Simulation summary

| Formula | Symmetry | Case | Theory | Remark | Result |
|---|---|---|---|---|---|
| zinc-blende SiGe | F-43m | Co(i), an ordered alloy, charge +1, spin 1, about Td symmetry, nucleus: Co with 4 Si at 2.45 to 2.46 Å and 6 Ge at 2.80 to 2.81 Å, part of the defect and with the most spin | PBEsol on HSE06 geometries | not checked against measurements | quadrupole coupling eQVzz/h of ⁵⁹Co 0.00 MHz |
| SiO2/GaN (polar faces) | - | Si atom (bonded to 3 O at 1.62 to 1.65 Å and 1 Ga at 2.48 Å; 1.7 Å from the defect's centre; 1.7 Å into the amorphous SiO2 from the interface at the Ga face (0001) of GaN) at an O vacancy (charge 0; 0.7 Å into the amorphous SiO2 from the interface at the Ga face (0001) of GaN) in a stack | PBEsol ΔSCF on HSE06 geometries | atoms' shifts narrowly missed their lab check; one small model of the interface; the frozen core made Si's shifts 12% too large in test molecules | core-level Si 2p binding-energy shift (relative to the mean line inside the amorphous SiO2 without the defect) -1.46 eV; initial-state part of the Si 2p shift (relative to the mean line inside the amorphous SiO2 without the defect) -0.45 eV; final-state (screening) part of the Si 2p shift (relative to the mean line inside the amorphous SiO2 without the defect) -1.01 eV |
| an O vacancy with 2 N in place of 2 O beside it near the interface of Al2SiO5 on GaN(0001) | - | 0.8 Å into the amorphous Al2SiO5 from interface 1, the Ga face, (0001), of GaN against Al2SiO5 | HISS | one site in one model; a lower structure may be missing; involves a charge at which two N have bonded as N2 or its anion; the defect moves or rebonds away from this site; includes a wider rearrangement of the stack; an unsure charge correction; not checked against measurements | passivation reaction energy (negative if exothermic) exchanging atoms with N2 molecules and O2 molecules (Fermi level at mid-gap of GaN) 7.94 eV |
| α-cristobalite SiO2(101) with 4.9 single silanols per nm² | - | reaction O-W(NtBu)2(NMe2)* + H → O-W(NtBu)2* + HNMe2 (ligand's removal by a hydrogen atom; following O-H* + W(NtBu)2(NMe2)2 → O-W(NtBu)2(NMe2)* + HNMe2; the grafted W is bonded to one O of the surface), 1.63 nm² cell | r²SCAN+rVV10 | not checked against measurements | reaction energy (from the separated reactants to the separated products) -0.25 eV; reaction energy (from the separated reactants to the adsorbed products, before desorption) -1.75 eV; desorption energy of the gaseous product 1.49 eV |
| ZrSSe(S-Zr-Se)/ZrS2 on sliding AbC AbC → AbC BcA, ZrSSe on top and its atoms listed from the bottom | - | stacking order: bottom → top, anions: uppercase, in-plane lattices: strained to match | HSE06-D3(BJ) on r²SCAN+rVV10 geometries | not checked against measurements | change in the electrostatic potential step (vacuum above minus below) -6.3 mV; switchable 2D polarization (half the magnitude of the change in the vertical dipole per area) 0.028 pC/m |
| amorphous In-Ga-Zn-O (In:Ga:Zn = 2:1:3) | - | In atom (neighbours O at 2.02, 2.03, 2.18, 2.22 and 2.28 Å; nearest metal In at 3.23 Å; 2.66 Å from the defect) at interstitial H (charge +1; as a hydroxyl; nearest metals Zn at 2.4 Å, In at 2.7 Å, In at 2.7 Å, Zn at 2.9 Å and Zn at 3.0 Å) | LAK ΔSCF on r²SCAN geometries | not checked against measurements; a learned potential made the glass; without the cell's charged background, about 0.2 eV higher per unit of positive charge | core-level In 3d binding-energy shift (relative to its element's mean in the defect-free film) 0.06 eV |
| (110) facet of α-PdCl2 | - | ligand transfer Cl* + Zn(C2H5)2 → C2H5* + ZnCl(C2H5), which hands C2H5 to a top Pd atom (originally bonded to 4 Cl), 1.55 nm² surface cell | transition-state theory on HSE06-D3(BJ)//r²SCAN+rVV10 | r2SCAN+rVV10 missed its lab check on barriers | log10 of the rate constant of crossing the barrier in s⁻¹ (from the adsorbed state, 150 °C) 2.7; log10 of the rate constant of crossing the barrier in s⁻¹ (from the adsorbed state, 250 °C) 4.6; log10 of the rate constant of crossing the barrier in s⁻¹ (from the adsorbed state, 350 °C) 5.9 |
| gas-phase abstraction process Al(CH3CH(CH3)O)(CH3)2 + F → Al(CH3C(CH3)O)(CH3)2 + HF | - | - | PW6B95-D3(BJ)//ωB97X-D3(BJ) | the same calculation in ωB97M-V missed its lab check on activation energies; the saddle lies below the separated products | activation enthalpy at 298 K (from separated reactants, doublet path) -251.7 kJ/mol |
| zinc blende Al0.67Sc0.33N with Mg on 8.33% of the cation sites and Si on 8.33% of the cation sites | - | stress-free, one quasi-random Al24Sc16Si4Mg4N48 cell | r²SCAN+rVV10 | - | volume per cation site 23.37 Å³ |
| monoclinic HfO2 | - | S(O)-Li(i) complex, charge +1, on the O site with 3 Hf at 2.04 to 2.14 Å, atom: Hf with 6 O at 2.03 to 2.41 Å, 1 S at 2.37 Å and 1 Li at 2.49 Å, 2.4 Å from the defect | r²SCAN ΔSCF | such values missed their lab check, which had only other elements; the frozen core may make Hf's shifts 10 to 20% too large | core-level Hf 4f binding-energy shift (relative to the perfect crystal) -0.10 eV; initial-state part of the Hf 4f shift (relative to the perfect crystal) 0.09 eV; final-state (screening) part of the Hf 4f shift (relative to the perfect crystal) -0.19 eV |
| Co | Fm-3m | Cu-C pair (Cu on Co's site and interstitial C), 108-site supercell, 3.95 Å apart, sharing 1 host neighbour, C beside 6 Co | r2SCAN meta-GGA | - | shortest C-Co distance 1.86 Å |
| diamond (C) | - | Zr(C), charge -1, spin 1/2, about D2d symmetry, nucleus: C with 4 C at 1.54 to 1.55 Å, 4.37 Å from the atom with the most spin, mean of 8 alike | PBEsol on HSE06 geometries | - | isotropic ¹³C hyperfine coupling a 8.55 MHz; axial ¹³C hyperfine coupling b (A∥ = a + 2b) 0.42 MHz; net spin on the atom (in its Voronoi cell) 0.005 electrons |
| 4H-SiC | - | Rh(i), 4H polytype, charge +2, spin 1/2, about Cs symmetry, nucleus: Si with 4 C at 1.87 to 1.90 Å, 4.02 Å from the atom with the most spin, mean of 2 alike | DD-PBE0 on HSE06 geometries | the isotropic part lacks core polarization | isotropic ²⁹Si hyperfine coupling a -11.4 MHz; axial ²⁹Si hyperfine coupling b (A∥ = a + 2b) -1.52 MHz |
| subsurface interstitial B under the Si-terminated hexagonal MoSi2(10-11) surface | - | most stable subsurface site within 2.15 Å of the surface, 1.4 B per nm² | BEEF-vdW on rescaled rev-vdW-DF2 geometries | the same calculation in rev-vdW-DF2 missed its lab check on pure metals | absorption energy (B taken from gaseous BH3 minus 3/2 H2, negative if exothermic) -0.30 eV; energy relative to B on the surface 0.45 eV |
| reaction TiCp2* → Ti(Cp)* + (Cp)* on Si-terminated TiSi(210) (axes b < c < a) | - | - | rev-vdW-DF2 | DFT didn't follow the whole path | Ti-C distance in the transition state (breaking bond) 2.36 Å; magnitude of the transition state's imaginary frequency (rigid slab) 77 cm-1; net Bader charge on the adsorbate in the transition state 0.25 e; zero-point correction to the forward barrier -0.02 eV |
| clean AlN(10-10) | - | C atom (in C4H10AlO; bonded to 3 H and C; one of 2 alike) of reacted AlMe2(OiPr) (split into C4H10AlO (on Al and N) and CH3 (on Al)), surface coverage 0.59 nm⁻² | PBEsol ΔSCF on r²SCAN+rVV10 geometries | its lab check passed, but had no case like this; other products may be lower | core-level C 1s binding energy (from the vacuum level of the adsorbate-free surface, calibrated to one measured line) 289.76 eV |